Relaxed structures from a DFT study of these cases:
- a layer of atomic N on the Mo/Si-terminated tetragonal MoSi2(110) surface; 5.6 N atoms/nm²
- subsurface interstitial N under the Mo/Si-terminated tetragonal MoSi2(110) surface
- inward diffusion of N at the Mo/Si-terminated tetragonal MoSi2(110) surface
- outward diffusion of N at the Mo/Si-terminated tetragonal MoSi2(110) surface
- the transition state for diffusion of N into the Mo/Si-terminated tetragonal MoSi2(110) surface

They can include metastable forms, forms that only their symmetry keeps from distorting, and reference structures, such as a clean host or a free molecule. Many lattices were held, and may come from another functional. Learned potentials proposed many of the starting structures, and made any amorphous part.

A slab (18 Mo, 3 N and 36 Si atoms), relaxed in rev-vdW-DF2 with the first 18 atoms held:
57
Lattice="7.8727 0 0 -3.9298 6.8142 0 0 0 24.9" pbc="T T F"
Si -0.647 1.121 5.5
Mo 1.969 1.136 5.5
Si 4.585 1.15 5.5
Mo -1.965 3.407 5.5
Si 0.651 3.421 5.5
Si 3.292 3.393 5.5
Si -3.283 5.693 5.5
Si -0.642 5.664 5.5
Mo 1.974 5.678 5.5
Mo 0 0 7.773
Si 2.616 0.014 7.773
Si -1.318 2.286 7.773
Si 1.322 2.257 7.773
Mo 3.938 2.271 7.773
Si -2.612 4.529 7.773
Mo 0.004 4.543 7.773
Si 2.62 4.557 7.773
Si 1.327 6.8 7.773
Mo 1.97 1.135 10.042
Si 4.588 1.141 10.031
Si 0.646 3.423 10.05
Si 3.29 3.398 10.038
Mo 5.905 3.405 10.041
Mo 1.974 5.682 10.033
Si -0.644 1.122 10.055
Si -3.274 5.691 10.05
Si -0.646 5.666 10.058
Si 1.302 2.255 12.302
Mo 3.934 2.27 12.283
Si 6.552 2.278 12.323
Si -2.602 4.543 12.338
Mo 0.002 4.544 12.316
Si 2.617 4.6 12.279
Mo -3.912 6.808 12.33
Si -1.304 6.813 12.35
Si 1.324 6.807 12.332
Si 3.009 3.338 14.33
Mo -1.922 3.381 14.531
Mo 1.995 1.134 14.608
Si 4.601 1.129 14.558
Si -0.627 1.177 14.592
Mo 1.939 5.748 14.558
Si 0.613 3.473 14.678
Si -0.672 5.668 14.735
Si 4.554 5.717 14.743
N 4.161 4.033 15.445
Mo -0.009 0.136 16.829
Mo 4.058 2.45 16.757
Si 5.331 0.06 16.882
Si -1.209 2.358 16.886
Si 1.446 2.413 16.867
Mo 0.149 4.57 16.886
Si 2.867 0.203 16.964
Si 2.672 4.778 17.618
N -2.392 6.459 18.001
Si -2.113 4.727 18.083
N 4.186 3.921 18.166
